At the ωB97M-V/SMD//B3LYP-D4 with no outer waters level, aqueous-phase [MoOF(OH)₃(H₂O)]− (distorted octahedral, S = 1/2) shows a molybdenum–fluorine Wiberg bond order (WBO) of 0.50, a Mo–O(oxo) Wiberg bond order of 1.78, a smallest Mo–O(hydroxide) Wiberg bond index (WBI) of 0.64, a maximum Mo–OH Wiberg bond index of 0.67 and a Wiberg index of the molybdenum–water bond of 0.10.